compound; system; theory; remark; transition level above valence band of bixbyite In2O3 (+1/0) [eV]
O vacancy near the a-Al2O3/c-In2O3(001) (bixbyite) interface; site in the amorphous Al2O3 film, 5.1 Å off interface 2, CN = 3 (Al); DFT-r2SCAN; "one site in one model; one charge is only metastable; the same calculation in HSE06 missed its lab check"; 2.98